We ran GGA-PBE on the rock-salt PbS(001) surface in Fm-3m (11.7 Å thick film) (remark: doubtful: it includes the strain energy of another functional's geometry) and found that its surface energy σ is 0.21 J/m².